Simulation summary

Compound; Space group; System; Theory; Remark; Result
La₅Rh₂In; Fmmm; -; DFT (PBEsol); -; density of states within about 0.4 eV of the Fermi level 1.050 states/eV per atom
TiCo₂Se₃; P2₁/m; neutral selenium monovacancy (V_Se) (next to 2 Co and 2 Ti), simulation box of 24 atoms; r2SCAN+rVV10; -; "density of states within about 0.4 eV of the Fermi level 0.424 states/eV per atom; spin polarisation near the Fermi level -60.43 %; net spin moment of the cell 13.18 μB; largest spin moment on one atom 1.908 μB"
Ti₅Rh₃; P4/mmm; -; DFT (r2SCAN); -; density of states within about 0.4 eV of the Fermi level 0.759 states/eV per atom
NiAs-type PtSn; P6₃/mmc; iridium dopant on a platinum site (Ir_Pt), 1/16 substitution; DFT (PBEsol); doubtful; density of states within about 0.4 eV of the Fermi level 0.340 states/eV per atom
Ti8Ga4CN3; P-3m1; Al substituting for Ga (site 1 of 2), 8.33% Al; MS-PBEl; -; density of states within about 0.4 eV of the Fermi level 0.405 states/eV per atom
copper aluminate; I4₁/amd; -; LDA+SOC; -; "density of states within about 0.4 eV of the Fermi level 0.529 states/eV per atom; largest spin moment on one atom 0.616 μB; largest orbital moment on one atom, in size 0.136 μB"
Pd₇Au; Fm3̄m; cobalt dopant on a palladium site (Co_Pd) (next to 2 Au and 10 Pd), 1/28 substitution; HSE12s; -; "density of states within about 0.4 eV of the Fermi level 0.483 states/eV per atom; spin polarisation near the Fermi level -72.80 %; net spin moment of the cell 13.35 μB; largest spin moment on one atom 2.696 μB"
ordered Hf₀.₂₅Zr₀.₇₅TiAs; Amm2; -; DFT-LDA; -; density of states within about 0.4 eV of the Fermi level 0.608 states/eV per atom
Sr2CuO3; Immm; Br substituting for O (next to 1 Cu), 1 in 15; DFT (r2SCAN); -; density of states within about 0.4 eV of the Fermi level 0.173 states/eV per atom
ZrCuGa; F4̄3m; scandium dopant on a zirconium site (Sc_Zr), 1/8 substitution; r2SCAN-L; -; density of states within about 0.4 eV of the Fermi level 0.525 states/eV per atom
Heusler MnCo₂Si; Fm3̄m; indium dopant on a cobalt site (In_Co), 12.5% In doping; DFT-LDA; -; "density of states within about 0.4 eV of the Fermi level 0.674 states/eV per atom; spin polarisation near the Fermi level -22.27 %; net spin moment of the cell 19.47 μB; largest spin moment on one atom 2.931 μB"
Ag₃BiS₂Se₂; P1; -; DFT (r2SCAN); -; density of states within about 0.4 eV of the Fermi level 0.539 states/eV per atom
Ba₃CaSn₂O₉; P3̄m1; -; DFT (PBEsol); -; density of states within about 0.4 eV of the Fermi level 0.815 states/eV per atom
Ca2Ni3As4; P4mm; P substituting for As (5-fold site), 1 in 16; DFT (PBEsol); -; density of states within about 0.4 eV of the Fermi level 0.546 states/eV per atom
ScHfAg; Pnma; -; DFT (r2SCAN); -; density of states within about 0.4 eV of the Fermi level 1.006 states/eV per atom
Ru₆CoAg; P4/mmm; palladium dopant on a cobalt site (Pd_Co), 1/4 substitution; hybrid DFT (HSE06); -; density of states within about 0.4 eV of the Fermi level 0.859 states/eV per atom
TaWS₃Se; P1; -; BEEF-vdW; -; density of states within about 0.4 eV of the Fermi level 0.455 states/eV per atom
Ti₃Cu₄Al; Pmm2; palladium dopant on a copper site (Pd_Cu) (site 3 of 3), 1/16 substitution; HSE12s; -; density of states within about 0.4 eV of the Fermi level 0.461 states/eV per atom
ordered W₀.₂Mo₀.₈N; P6̄m2; phosphorus dopant on a nitrogen site (P_N) (site 3 of 3), 1/20 substitution; DFT-LDA; -; density of states within about 0.4 eV of the Fermi level 0.534 states/eV per atom
YPt₂Ge; Pnma; indium dopant on a germanium site (In_Ge), 1/8 substitution; vdW-DF-cx; -; density of states within about 0.4 eV of the Fermi level 0.351 states/eV per atom
Mn2CoNi9; P4/mmm; Fe substituting for Mn, 1 in 8; DFT (PBEsol); -; "density of states within about 0.4 eV of the Fermi level 1.119 states/eV per atom; spin polarisation near the Fermi level -31.57 %; net spin moment of the cell 55.01 μB; largest spin moment on one atom 3.239 μB"
BaPt2Zn2; I4/mmm; neutral H interstitial, 25-atom cell; r2SCAN+SOC; -; density of states within about 0.4 eV of the Fermi level 0.356 states/eV per atom
cubic perovskite BaFeO₃; -; chlorine dopant on an oxygen site (Cl_O), 1/24 substitution; WC; -; "density of states within about 0.4 eV of the Fermi level 0.236 states/eV per atom; spin polarisation near the Fermi level -25.11 %"
Y₃Mn₃S₈; R3̄m; nickel dopant on a manganese site (Ni_Mn) (4-fold site), 1/6 substitution; DFT-LDA; not the ground state; "density of states within about 0.4 eV of the Fermi level 0.454 states/eV per atom; spin polarisation near the Fermi level 3.00 %; net spin moment of the cell 22.23 μB; largest spin moment on one atom 4.016 μB"